First-principles data

Yb2AlSi2 (P4/mbm) | r2SCAN | rms atomic displacement of ytterbium per Cartesian direction at 298 K: 0.075 Å | rms atomic displacement of aluminum per Cartesian direction at 298 K: 0.093 Å | rms atomic displacement of silicon per Cartesian direction at 298 K: 0.077 Å